Crystal; Symmetry; Theory; E_f [eV atom⁻¹]
La5Sb4Te; Immm; r2SCAN+rVV10; -1.6
Hf3Cu5; P4/mmm; r2SCAN meta-GGA; -0.1
stronalsite (Al4SrNa2Si4O16); -; r2SCAN meta-GGA; -3.1
Au4BrCl3; Cmm2; r2SCAN+rVV10; -0.2